DFT results

| Crystal | Space group | Case | Functional | Result |
|---|---|---|---|---|
| ordered CdCuSi0.5Ge0.5 | P-6m2 | - | GGA-PBEsol | lowest zone-center optical phonon frequency (negative if imaginary) -61.95 cm^-1 |
| intermetallic SrLaYAg | P4mm | - | GGA-PBEsol | lowest zone-center optical phonon frequency (negative if imaginary) 62.72 cm^-1; phonon contribution to the basal-plane electrical resistivity at 300 K 73.46 uOhm cm; c-axis electron-phonon resistivity at 300 K 82.87 uOhm cm; electron-phonon coupling strength λ 0.491; electron MFP at 300 K 2.922 nm |
| Pt4SiP | R-3m | - | PET-OMat-S (machine-learned potential) | lowest zone-center optical phonon frequency (negative if imaginary) 78.32 cm^-1 |
| lanthanum palladium zinc germanide LaPdZnGe2 | I-4m2 | - | SevenNet-l3i5 (machine-learned potential) | lowest zone-center optical phonon frequency (negative if imaginary) -33.88 cm^-1 |
| CsK2Sb | Fm-3m | - | GGA-PBEsol | lowest zone-center optical phonon frequency (negative if imaginary) 50.16 cm^-1 |
| NaLiGeF6 | P312 | - | GGA-PBEsol | lowest zone-center optical phonon frequency (negative if imaginary) 117.0 cm^-1; average electronic part of the relative permittivity 1.975; n_∞ (orientational average) 1.405; birefringence n_∥ − n_⊥ relative to the optic axis -0.027 |
| orthorhombic SnWO4 | - | (100) plane strained biaxially by +2.25%, remaining dimensions unchanged | HSE | lowest zone-center optical phonon frequency (negative if imaginary) -54.86 cm^-1 |
| scandium bismuth selenide ScBi3Se6 | R3m | - | rVV10 | lowest zone-center optical phonon frequency (negative if imaginary) 18.07 cm^-1 |
| Sc4MgZn3Sn4 | Imm2 | - | r²SCAN | lowest zone-center optical phonon frequency (negative if imaginary) -32.32 cm^-1 |
| 4H-Ag | P63/mmc | - | PET-OMAD-S (machine-learned potential) | lowest zone-center optical phonon frequency (negative if imaginary) 59.03 cm^-1 |
| hexagonal-diamond Ge | - | under biaxial strain of -1.2% in the (11-20) plane | optB88-vdW | lowest zone-center optical phonon frequency (negative if imaginary) 47.47 cm^-1 |
| lithium mercury bromide LiHgBr3 | C2/m | (001) plane strained biaxially by +1%, remaining dimensions unchanged | r²SCAN+D3(BJ) | lowest zone-center optical phonon frequency (negative if imaginary) 11.37 cm^-1 |